Computed values

Compound  Space group  System  Functional  Remark  Highest zone-center phonon [cm-1]
Pb1 S2 Sn1  P4/mmm  -  MACE-MPA-0 (machine-learned potential)  without LO-TO splitting  126
Cs1 Na1 O12 Os4  I-4m2  -  SevenNet-0 (machine-learned potential)  doubtful; without LO-TO splitting  673
As1 Ga1 In1 Sb1  R3m  +2.4% (0001) biaxial strain  MACE-MPA-0 (machine-learned potential)  without LO-TO splitting  199
O7 Sn1 Sr3 Ti1  I4mm  -  MACE-MPA-0 (machine-learned potential)  without LO-TO splitting  721
Ge1 Si7  Cm  2 GPa  DFT (PBEsol)  without LO-TO splitting  512
Ge3 O8 Si1  R-3  +1.2% (0001) biaxial strain  DFT (PBEsol)  without LO-TO splitting  723
Mo1 S1 Se1  -  freestanding sheet, both in-plane lattice constants changed by +4.8%  DFT (r2SCAN)  without LO-TO splitting  410
Mg2 O3 Zn1  P-3m1  uniaxial strain ε = -1% along [0001]  DFT (PBEsol)  without LO-TO splitting  618
Co3 Mo1  Pm-3m  -  DFT (PBEsol)  without LO-TO splitting  252
Ga2 Se1 Te1  -  freestanding sheet, both in-plane lattice constants changed by +2%  revPBE  without LO-TO splitting  265
Ba2 O6 Pb1 Zr1  I4/m  -0.8% (001) biaxial strain  DFT (PBEsol)  without LO-TO splitting  728
C1 N1 Nb1 V1  P-6m2  -  PET-MAD-S 1.6 (machine-learned potential)  without LO-TO splitting  704
antiperovskite La3InN  Pm-3m  -3% biaxial strain in the (001) plane, other dimensions held  MACE-MPA-0 (machine-learned potential)  without LO-TO splitting  234
Cd1 O8 Sc4 Zn1  F-43m  -  MACE-MPA-0 (machine-learned potential)  without LO-TO splitting  622
B2 AuCd  Pm-3m  -  DFT (PBEsol)  without LO-TO splitting  124
Au2 Se3 Sn1  Imm2  -  PET-MAD-S 1.6 (machine-learned potential)  without LO-TO splitting  229